Task: estimate the r²SCAN result for Ru substituting for Sc at the coincidence interface of Al3Sc(111) with Ru(0001) (A = 0.87 nm² per solute, coincidence lattice of 3:13 surface meshes, azimuthal rotation 16.1°, Ru strained by 2.7% and 2.7%) (remark: not checked against measurements; an idealized interface, with no sites tried inside the Ru; the conductor would break within itself first).
Answer: bulk-to-free-surface segregation energy of a substitutional solute, bulk Al3Sc to Al3Sc fracture surface (negative ⇒ segregation favoured) -1.26 eV

Q: What does r²SCAN give for Mn replacing Sc at the coincidence-site interface joining the (111) face of Al3Sc to the Si-terminated (111) face of 3C-SiC (area per solute 1.16 nm², supercell with 4:13 surface cells, rotation angle 13.9°, in-plane strains in SiC of 4.1% and 4.1%) (remark: not checked against measurements; an idealized interface, with no sites tried inside the SiC; the conductor would break within itself first)?
A: The bulk-to-free-surface segregation energy of a substitutional solute, bulk Al3Sc to Al3Sc fracture surface (negative ⇒ segregation favoured) is -0.65 eV.